HfZrO4 in Pc, W on Hf's site next to a vacancy of Zr, polar orthorhombic phase, Hf and Zr in alternate (001) planes, charge -2, atom: W with 7 O at 1.78 to 2.58 Å, part of the defect
functional: r²SCAN
W Bader charge q (ground state): 2.99 e

reaction cyclo[C(CCH2)CCHCHCH]* → cyclo[CCCHCHCH]* + CH2C* on Si-terminated NiSi2(111)
functional: RPBE//rev-vdW-DF2
activation energy from the adsorbed reactant: 1.63 eV

*AlF2 → *AlF + *F on the Al/Co-terminated CoAl(110) facet
functional: harmonic transition-state theory on optB88-vdW//rev-vdW-DF2
remark: the same calculation in rev-vdW-DF2 missed its lab check on barriers
log10 k_fwd (s⁻¹) at 200 °C: 5.7
log10 k_fwd (s⁻¹) at 300 °C: 7.0
log10 k_fwd (s⁻¹) at 400 °C: 7.9
base-10 logarithm of the per-site reverse rate constant in s⁻¹ at 300 °C and unit coverages: 11.7

clean (100) surface of TiN, W(CO)6 adsorbed on a full inhibitor layer of butanethiol (bound by BuSH → C4H9S* + ½ H2; 5.6 per nm²), less one molecule per cell,, A = 1.78 nm² per cell
functional: rev-vdW-DF2//r2SCAN+rVV10
remark: not checked against measurements; a structure isn't fully relaxed; the reference layer relaxed to a lower form
molecular ΔE_ads (negative for binding): -0.39 eV